Calculated properties

With r2SCAN, we obtain for amorphous indium gallium oxide (In:Ga = 1:5 in atomic ratio) with interstitial oxygen (at a site where it rests at charge 0 as a peroxide ion, with O bonded to Ga at 1.94 Å, Ga at 1.95 Å, and O bonded to Ga at 1.94 Å) (remark: a learned potential made the glass; not checked against measurements, and a related check on crystals missed; one site in one model; includes a lasting rearrangement of the glass) a (0/2-) CTL above the VBM of 0.59 eV. With DD-r2SCAN, we obtain for Hf_Si in β-silicon nitride (net spin 0 μB at charge 0 and 1 μB at charge -1) a (0/-) CTL above the VBM of 5.29 eV and a (0/-) CTL below the CBM of 1.66 eV. Calculations on Rh_Al in alpha-aluminum oxide (net spin 0 μB at charge 0 and 1 μB at charge -1) with DD-r2SCAN yield a (0/-) CTL above the VBM of 6.15 eV and a (0/-) CTL below the CBM of 4.00 eV. With HSE06, we obtain for P on O's site in wurtzite BeO in P63mc (remark: an unsure finite-size correction; the host's gap may be too narrow; not checked against measurements) a (5+/2+) CTL above the VBM of 2.42 eV and a (5+/2+) CTL below the CBM of 7.14 eV. In the lab, GaN (P63mc) shows a defect level above the valence band of 0.6 eV (for As, donor-like state, approximate value). With HSE06, we obtain for As on N's site in wurtzite GaN in P63mc (remark: the host's gap may be too narrow) a (+/0) CTL above the VBM of 0.63 eV and a (+/0) CTL below the CBM of 2.58 eV. With DD-RSH-CAM, we obtain for Na on Li's site in ferroelectric LiTaO3 in R3c (remark: the carriers may be the host's own; a charge may not be stable) a (4+/3+) CTL above the VBM of 1.41 eV and a (4+/3+) CTL below the CBM of 5.21 eV. Calculations on B_As in indium arsenide with r2SCAN+rVV10 with HSE06 band edges (remark: a charge may not be stable; spin-orbit coupling matters here, and is left out; this method missed its lab check) yield a (-/2-) CTL above the VBM of 0.30 eV and a (-/2-) CTL below the CBM of 0.13 eV. With DD-PBE0 on r2SCAN geometries, we obtain for an extra Zn atom in organosilicate glass (SiCOH) with CH2 as a quarter of its bridges (mean over cells' lowest sites) (remark: not checked against measurements; the glass is a bond-switching model) a (2+/+) CTL above the VBM of 3.41 eV and a (+/0) CTL above the VBM of 3.42 eV. With HSE06, we obtain for the N_O–Vac_O pair in IGZO in P2/m (with its cations ordered, in its lowest form at each charge) (remark: the pair may not be bound; its two charges lie on unlike sites or axes; not checked against measurements) a (2+/+) CTL above the VBM of 1.09 eV, a pressure coefficient of the (+2/+1) transition level relative to the valence band maximum of -44 meV/GPa and a pressure dependence of the (+2/+1) level depth below E_C, d(E_C − E_T)/dP of 67 meV/GPa. Calculations on Al_i in alpha-arsenic selenide with G0W0@r2SCAN + r2SCAN+rVV10 relaxation energies (remark: a lower state may be missing; not converged with the cell's size; not checked against measurements) yield a (3+/+) CTL above the VBM of 0.69 eV. Calculations on Ta_i in cubic boron nitride with r2SCAN with HSE06 band edges (remark: a lower state may be missing; spin-orbit coupling matters here, and is left out; less sure for a partly filled d or f shell; an unsure finite-size correction; a charge may not be stable; the host's gap may be too narrow; the guest may have taken a host atom's site) yield a (5+/4+) CTL above the VBM of 0.86 eV, a (5+/4+) CTL below the CBM of 4.93 eV, a (4+/3+) CTL above the VBM of 0.98 eV and a (4+/3+) CTL below the CBM of 4.81 eV. Calculations on an extra Ru atom in amorphous Ta3N5 (mean over cells' lowest sites) with r2SCAN+rVV10 on r2SCAN geometries (remark: not checked against measurements; a learned potential made the glass) yield a (4+/3+) CTL above the VBM of 0.35 eV and a (3+/2+) CTL above the VBM of 0.66 eV. Calculations on Ge interstitial in hydrogenated amorphous silicon nitride (a-SiN:H, 20 at.% H) (mean over cells' lowest sites) with r2SCAN+rVV10 on r2SCAN geometries (remark: not checked against measurements; the glass is a bond-switching model; the guest binds to a flaw of the glass in some cells) yield a (2+/0) CTL above the VBM of 1.21 eV. Calculations on the F_O–Vac_O pair in monoclinic hafnia in P2_1/c (on the O site with 3 Hf neighbours at a mean 2.08 Å and the O site with 3 Hf neighbours at a mean 2.08 Å, net spin 0 μB at charge +3 and 1 μB at charge +2) with DD-r2SCAN (remark: the pair isn't bound at some charges) yield a (3+/2+) CTL above the VBM of 3.91 eV and a (3+/2+) CTL below the CBM of 2.67 eV. With dielectric-dependent range-separated hybrid r2SCAN, we obtain for Ti_S(inner) in freestanding 1L TiS3 (remark: such values missed their lab check) a (2+/+) CTL above the VBM of 0.19 eV, a (2+/+) CTL below the CBM of 1.31 eV and a defect level ε(+2/+1) with respect to the vacuum level of -5.83 eV. Calculations on Ge_Al in aluminum nitride (in its lowest form at each charge) with r2SCAN (remark: not checked against measurements) yield a (+/-) CTL above the VBM of 4.15 eV, a pressure coefficient of the (+1/-1) transition level relative to the valence band maximum of 26 meV/GPa and a pressure dependence of the (+1/-1) level depth below E_C, d(E_C − E_T)/dP of 16 meV/GPa.